Computed values

| Compound | Space group | System | Functional | Remark | Specific surface energy [J/m²] |
|---|---|---|---|---|---|
| TaRu3Si2 | P4/mmm, No. 123 | (110) face, film thickness 8.2 Å | optB88-vdW | doubtful: it includes the strain energy of another functional's geometry | 2.15 |
| Ni5Al3 | Pbam, No. 55 | (100) face, film thickness 9.9 Å | r2SCAN+rVV10 | - | 2.66 |